compound; system; method; remark; transition level above valence band of monoclinic HfO2 (+1/0) [eV]; transition level above valence band of monoclinic HfO2 (0/-1) [eV]
interstitial-type H defect near the interface of a monoclinic HfO2(001) layer on non-crystalline SiO2; 0.5 Å into the amorphous SiO2 from interface 2, bonded to 1 O at charge +1, bonded to 2 Hf at charge -1; TASK; "one site in one model; a metastable level in HSE06; the H stays a proton, with its electrons on the stack's own atoms; the same calculation in HSE06 missed its lab check"; 4.78; 2.71